DFT results

With GGA-PBE, we obtain for Sc2AlN3 [Immm] (remark: without LO-TO splitting) a highest phonon wavenumber at q = 0 (without LO–TO splitting) of 610 cm^-1.